When the (100) surface of HfTiPd2Cu2In2 (space group P-4m2) (ending in TiPdCuIn over HfPdCuIn and, on the other side, ending in HfPdCuIn over TiPdCuIn) is calculated with r2SCAN meta-GGA, the mean E_surf is 1.59 J m-2 and the half the trace of the mean surface stress tensor (tensile positive) is 2.3 N/m.

When a (111)-oriented surface of D03 Fe₃Si (Fe-terminated, with Fe and Si beneath and, on the other side, Fe-terminated, with Si beneath) is calculated with r2SCAN meta-GGA, the mean E_surf is 2.38 J m-2 and the half the trace of the mean surface stress tensor (tensile positive) is 0.8 N/m.

When a (101̄1)-oriented surface of hexagonal NiCu (space group P6₃/mmc) (Ni-terminated, with Cu beneath and, on the other side, Cu-terminated, with Ni beneath) is calculated with r2SCAN meta-GGA, the mean E_surf is 2.04 J m-2 and the half the trace of the mean surface stress tensor (tensile positive) is 1.7 N/m.

We ran r2SCAN meta-GGA on a (110)-oriented surface of orthorhombic ZnBeS₂ (space group Pna2₁) (ZnS-terminated, with ZnS beneath and, on the other side, Zn-terminated, with S beneath) and found that its mean E_surf is 0.57 J m-2, its depth of empty surface states below the conduction band minimum is 0.10 eV and its half the trace of the mean surface stress tensor (tensile positive) is 0.1 N/m.

When a (100)-oriented surface of orthorhombic BaCa₁₄Mg (space group Amm2) (Ca-terminated, with 2 Ca, Ca and BaCa₂Mg beneath and, on the other side, terminated by 4 Ca, with Ca beneath) is calculated with r2SCAN meta-GGA, the mean E_surf is 0.45 J m-2 and the half the trace of the mean surface stress tensor (tensile positive) is 0.0 N/m.

We ran r2SCAN meta-GGA on a (0001)-oriented surface of WC-type MoP (Mo-terminated, with P beneath and, on the other side, P-terminated, with Mo beneath) and found that its mean E_surf is 3.00 J m-2 and its half the trace of the mean surface stress tensor (tensile positive) is 3.1 N/m.

We ran r2SCAN meta-GGA on a (211)-oriented surface of cubic LaPt₄Ge₁₂ (space group Im3̄) (Ge-terminated, with LaPt₂ beneath and, on the other side, Ge-terminated, with Ge and Ge beneath) and found that its mean E_surf is 1.22 J m-2 and its half the trace of the mean surface stress tensor (tensile positive) is 0.4 N/m.

We ran r2SCAN meta-GGA on a (111̄)-oriented surface of monoclinic Ba₂SrWO₆ (space group C2/m) (O-terminated, with 2 Ba beneath and, on the other side, O-terminated, with SrWO₂ beneath) and found that its mean E_surf is 0.86 J m-2, its occupied surface-state energy relative to the VBM is 0.46 eV and its half the trace of the mean surface stress tensor (tensile positive) is 1.0 N/m.

We ran r2SCAN meta-GGA on a (110)-oriented surface of tetragonal Cu₂BeGeSe₄ (space group I4̄2m) (Se-terminated, with 2 Cu beneath and, on the other side, BeGeSe₂-terminated, with Se beneath) and found that its mean E_surf is 0.45 J m-2 and its half the trace of the mean surface stress tensor (tensile positive) is 0.8 N/m.

When a (101̄)-oriented surface of monoclinic Ag₄CdGe₂S₇ (space group Cc) (terminated by half a layer of Ag, with S beneath) is calculated with r2SCAN meta-GGA, the mean E_surf is 0.44 J m-2 and the half the trace of the mean surface stress tensor (tensile positive) is 0.0 N/m.

We ran r2SCAN meta-GGA on a (100)-oriented surface of tetragonal Hf₄CoP (space group P4/mcc) (P-terminated, with Hf beneath and, on the other side, Hf-terminated, with Hf and Co beneath) and found that its mean E_surf is 1.97 J m-2 and its half the trace of the mean surface stress tensor (tensile positive) is 0.7 N/m.

We ran r2SCAN meta-GGA on a (111)-oriented surface of colusite Cu₁₃Ge₃MoS₁₆ (terminated by 10 S (out of 16 S), with Cu₁₀Ge₃ (out of Cu₁₃Ge₃) and Mo beneath and, on the other side, terminated by 3 Cu (out of Cu₁₃Ge₃), with 6 S (out of 16 S) and Mo beneath) and found that its mean E_surf is 0.75 J m-2 and its half the trace of the mean surface stress tensor (tensile positive) is -0.1 N/m.